compound, symmetry, method, lowest zone-centre optic mode frequency (negative when imaginary) [cm⁻¹]
tetragonal BeZnGeTe4, I-4, PET-MAD-S 1.6 (machine-learned potential), 67.15
Rb3ZnF6, P-1, PET-MAD-S 1.6 (machine-learned potential), 61.59
orthorhombic gallium(III) sulfide (Ga2S3), Fddd, PBEsol, -41.81
orthorhombic W2AgRh, Pmm2, HSE06, 67.15